Simulation summary

Compound; System; Method; Remark; Result
normal-density amorphous SiO2 generated by bond switching; one Kr atom, lowest-energy solute site in one amorphous cell, centred 3.25 Å from the nearest atom of the solute-free host, minimum solute–host separation r(Kr–O) = 3.27 Å; rev-vdW-DF2 on r2SCAN+rVV10 geometries; "not checked against measurements; the glass is a bond-switching model"; solution energy E_sol (gas-phase reference, negative = bound) -0.30 eV
gaseous Zr(NO3)4; from the crystal with space group P21/c, 4 formula units per primitive cell, hypothetical packing copied from the Ti analogue; rev-vdW-DF2; -; "dipole moment 0.00 D; minimum harmonic wave number 42 cm^-1; mean Zr-O bond length 2.214 Å"
amorphous HfO2 with 6.7 OH per nm²; "reaction PhSH → SPh* + H* (by S-H scission; PhSH = benzenethiol), 1.19 nm² cell, gas at 10 Pa"; transition-state theory on rev-vdW-DF2//r2SCAN+rVV10; "this method missed its lab check on sticking probabilities; one patch of a glass that a learned potential made; the product can fall back, so it assumes a further step that takes 1 s; with estimated vibrations"; "log₁₀ of the net reaction rate per surface site (s⁻¹) at 150 °C, side reactions ignored -4.6; log₁₀ of the net reaction rate per surface site (s⁻¹) at 250 °C, side reactions ignored -6.4; log₁₀ of the net reaction rate per surface site (s⁻¹) at 350 °C, side reactions ignored -7.6; log₁₀ of the net reaction rate per surface site (s⁻¹) at 450 °C, side reactions ignored -8.5"
amorphous In-Ga-Zn oxide (In:Ga:Zn = 5:1:3); "O atom (bonded to 2 In and 2 Zn; 3.85 Å from the defect) at interstitial H (charge +1; as a hydroxyl; nearest metals Zn at 2.2 Å, Ga at 2.4 Å, In at 2.5 Å, In at 2.8 Å and In at 2.9 Å)"; LAK on r2SCAN geometries; "such values missed their lab check; a learned potential made the glass"; ¹⁷O quadrupolar coupling constant C_Q 1.91 MHz
melt-quenched amorphous InGaZnO4 (quench rate 3 K/ps); "Zn atom (bonded to 4 O; 2.54 Å from the defect) at interstitial H (charge +1; as a hydroxyl; nearest metals Zn at 2.5 Å, In at 2.6 Å, Ga at 2.9 Å, Zn at 2.9 Å and Zn at 3.1 Å)"; r2SCAN; "such values missed their lab check; a learned potential made the glass; includes a lasting rearrangement of the glass"; "zinc-67 quadrupolar coupling C_Q 27.0 MHz; asymmetry parameter η of the electric field gradient tensor 0.73"
aqueous-phase conversion of [Ga(C2O4)(H2O)4]⁺ to [Ga(C2O4)(OH)(H2O)3] with release of H⁺; ligand, in any protonation state: oxalate; DLPNO-CCSD(T)/CBS//B3LYP-D4 plus ωB97M-V/SMD solvation with no outer waters and a literature proton hydration energy; "the same calculation in ωB97M-V/SMD missed its lab check; the method's mean absolute error on like measurements is 4.4 log units"; acid dissociation constant (pKa) at 25 °C 0.1
β-Si3N4(0001) with 6.0 NH2/nm² and 6.0 NH/nm²; band of the scissor of NH2 bonded to Si (4 modes per cell) at the reacting site after the step Mo(CO)6 → Mo(CO)5* + CO, 1.5 nm² surface cell; r2SCAN+rVV10; "such values missed their lab check in r2SCAN+rVV10; the product may have lower forms"; "position of the band's lowest-lying mode in the harmonic approximation 1524 cm^-1; highest harmonic normal-mode frequency within the band 1569 cm^-1"
gaseous SiCl3OC(CH3)(CHC(CH3)(O)); at 10 Pa with 100 Pa N2 as the bath gas; unimolecular rate theory on ωB97M(2)//PBE0-D3(BJ); "the same calculation in ωB97M-V missed its lab check on main-group rates; faster routes may be missing"; "log10 of the total first-order rate constant for one-step unimolecular decomposition, in s⁻¹, at 100 °C -28.4; log10 of the total first-order rate constant for one-step unimolecular decomposition, in s⁻¹, at 200 °C -19.1; log10 of the total first-order rate constant for one-step unimolecular decomposition, in s⁻¹, at 300 °C -13.1; log10 of the total first-order rate constant for one-step unimolecular decomposition, in s⁻¹, at 400 °C -8.8; temperature for a total one-step unimolecular decomposition rate of 0.01 s⁻¹ 625 °C"